TPSS gives Ag2CuAl in C2/c, monoclinic (remark: doubtful: it includes the strain energy of another functional's geometry) an energy per atom referenced to the Cm-ordered phase with 100% unlike pairs of 4.932 meV atom⁻¹.